Calculated properties

r²SCAN+D3(BJ) predicts that a 2D sheet of Cu2MoCl6 [R-3] (2 layers) has a mean density of states in a window of roughly ±0.2 eV centred on E_F of 0.520 states/eV per atom, a spin polarisation near the Fermi level of 99.94 % and a largest single-site spin moment (m_max) of 2.053 Bohr magnetons. DFT (LDA) predicts that a neutral vacant germanium site in ordered Sn0.125Ge0.25Si0.625 [I-42m] (32-atom cell, from the pure elements) (remark: doubtful: it includes the strain energy of another functional's geometry) has an energy of formation of 3.5 eV.